With r2SCAN, we obtain for lanthanum-site calcium (Ca_La) in La3Pt2In3 (P-62m, hexagonal) (sublattice concentration 1/9) a density of states within about 0.4 eV of the Fermi level of 0.582 states/eV per atom.